Simulation summary

ZnAg2SrF8 [P-1, No. 2] by r2SCAN => average spin moment m_s per Ag site including the moments it induces 1 Bohr magnetons
V3CrIr4 [Cmmm] by r2SCAN => average spin moment m_s per Cr site including the moments it induces 1.94 Bohr magnetons
FeCuLa2O6 [P2_1/c, No. 14] by r2SCAN => average spin moment m_s per Cu site including the moments it induces 1.28 Bohr magnetons, average spin moment m_s per Fe site including the moments it induces 4.27 Bohr magnetons
AlPdF6 [P-1, No. 2] by r2SCAN => average spin moment m_s per Pd site including the moments it induces 1 Bohr magnetons
PdCu2O4 [C2/m, No. 12] by r²SCAN+U => average spin moment m_s per Cu site including the moments it induces 1 Bohr magnetons
Ir3Cr2Mg [P4/mmm, No. 123] by r2SCAN => average spin moment m_s per Cr site including the moments it induces 2.15 Bohr magnetons
CuCo2As2O8 [P-1, No. 2] by r²SCAN+U => average spin moment m_s per Cu site including the moments it induces 1 Bohr magnetons, average spin moment m_s per Co site including the moments it induces 3 Bohr magnetons
C22H24N4NiO8 [P-1, No. 2] by r²SCAN+rVV10 => average spin moment m_s per Ni site including the moments it induces 2 Bohr magnetons
NiSbO4 [Imma, No. 74] by r²SCAN+U => average spin moment m_s per Ni site including the moments it induces 1 Bohr magnetons
RuYF6 [C2/m, No. 12] by r2SCAN => average spin moment m_s per Ru site including the moments it induces 1 Bohr magnetons
CaRhF6 [R-3] by r2SCAN => average spin moment m_s per Rh site including the moments it induces 1 Bohr magnetons
MgEu2H6 [P-3m1, No. 164] by r²SCAN+U => average spin moment m_s per Eu site including the moments it induces 7 Bohr magnetons